Calculated properties

compound; space group; case; method; remark; result; observed
Co2CrSi Heusler alloy; -; -; PET-OMat-S (machine-learned potential); -; "polycrystalline shear modulus in the Voigt-Reuss-Hill approximation 81.44 GPa; Young's modulus (Voigt–Reuss–Hill average) 217.2 GPa; elastic tensor component C11 264.0 GPa; elastic tensor component C12 193.6 GPa; elastic tensor component C44 141.3 GPa; VRH Poisson's ratio 0.333"; -
La2TiScO6; P4/mmm, #123; -; DFT-PBEsol; doubtful: it includes the strain energy of another functional's geometry; formation energy per atom -3.3 eV/atom; -
InAlN2; P-6m2; -; SCAN; -; computed E_g^dir 1.743 eV; Al0.5In0.5N (alloy, wurtzite, P63mc): optical gap 2.56 eV (film, sputtered on sapphire, degenerate n-type 10^20-10^21 cm-3, Burstein-Moss shifted)
Sc4YN5; R-3m, #166; -; DFT-PBEsol; -; formation energy per atom -2.0 eV/atom; -
BaSnZr2O6; P4/mmm; at 8 GPa; MACE-MPA-0 (machine-learned potential); -; mean atomic volume 14 Å³ per atom; -
cubic diamond (carbon); -; -; hybrid DFT (HSE06); -; computed E_g^dir 7.017 eV; smallest direct gap 7.02 eV (diamond, single crystal, 295 K, reflectance)
Sc3GaAlN5; Cm, #8; -; DFT-PBEsol; -; "D_calc 4.846 g/cm^3; average nearest-neighbor distance 2.125 Å; lattice parameter a 10.12 Å; lattice constant b 3.076 Å; cell length c 7.551 Å; β (conventional cell) 118.4 °"; -
δ-titanium(III) nitride; -; -; DFT-PBE; without LO-TO splitting; maximum zone-center phonon frequency (no LO-TO splitting) 507 cm⁻¹; -
Al4TeSe2S; P3m1, #156; in the unit cell of Ga4TeSe2S; PBE+D3(BJ); -; "average nearest-neighbor distance 2.478 Å; average Al-site bond length (4 nearest neighbors) 2.501 Å"; -
Ta3Al3C5; P63/mmc, #194; -; DFT (r2SCAN); -; mean atomic volume 11 Å³ per atom; -
fluorite-type Al2Cu; Fm-3m; -1% biaxial strain in the (001) plane; DFT-PBEsol; doubtful; mean in-plane stress (negative in compression) -1.966 GPa; -
RhCo; Pm-3m, #221; -; DFT-PBE; without LO-TO splitting; maximum zone-center phonon frequency (no LO-TO splitting) 185 cm⁻¹; -